First-principles data

formula; space group; case; functional; remark; highest-frequency Γ mode without LO–TO splitting [cm-1]
Gd2MnFe2; Immm, No. 71; at 2.5 GPa; PET-OMat-S (machine-learned potential); "doubtful: it relaxed to a cell whose proportions differ from the given one's by over 8%; without LO-TO splitting"; 216
CsSrAs; P4/nmm, No. 129; -; PET-OMAD-S (machine-learned potential); without LO-TO splitting; 154
Bi2GeO5; Cmc21, No. 36; -0.75% biaxial strain in the (100) plane; DFT-PBEsol; without LO-TO splitting; 798
TaIr; P4/mmm; +1.5% uniaxial strain along [100], other dimensions held; DFT-r2SCAN; without LO-TO splitting; 170